First-principles data

AsGa, O atom occupying an As lattice site next to a missing Ga atom, net spin 1 μB at charge -1 and 0 μB at charge -2
functional: r²SCAN + one-dimensional multiphonon theory with HSE06 coupling
remark: from an extrapolated curve; other routes probably dominate; such values missed their lab check badly, and real capture can be far faster
direct multiphonon capture cross-section at 300 K (hole capture at charge -2): 6.2e-16 cm²

the aqueous cleavage of the Si-O bond of Si(CH3)(OH)2-OSiH3 (a cluster model of a low-k organosilicate) by HF, 1 further explicit water, etchant at 1 mol/L, associative path
functional: ωB97M-V/SMD//B3LYP-D4
remark: this method missed its lab check
electronic energy of the reactant complex relative to the separated reactants: -28.2 kJ/mol
electronic energy of the first transition state relative to the separated reactants (Si-F forms and 2 H transfers): 32.6 kJ/mol
electronic energy of the intermediate relative to the separated reactants (adduct): 6.7 kJ/mol
electronic energy of the second transition state relative to the separated reactants (Si-O breaks and 2 H transfers): 24.4 kJ/mol
electronic energy of the product complex relative to the separated reactants: -42.7 kJ/mol

clean NiAl(110) surface, ordered monolayer of the carboxylic acid C19H38O2 (R-COOH → RCOO* + ½ H2, R = octadecyl)
functional: BEEF-vdW on rev-vdW-DF2 geometries
remark: this kind of calculation missed its lab check
packing density with the lowest energy per molecule (out of 3.46 and 4.33): 3.46 molecules/nm²

dissociation of SiClI* into SiI* and Cl* on the Si-terminated HfSi(210) surface (lattice parameters b < c < a)
functional: harmonic transition-state theory on r²SCAN+rVV10//rev-vdW-DF2
remark: the same calculation in rev-vdW-DF2 missed its lab check on barriers
log10 of the forward rate constant in s⁻¹ (200 °C): 11.0
log10 of the forward rate constant in s⁻¹ (300 °C): 11.3
log10 of the forward rate constant in s⁻¹ (400 °C): 11.5
log10 of the backward rate constant in s⁻¹ (300 °C, per site at unit coverages): 8.8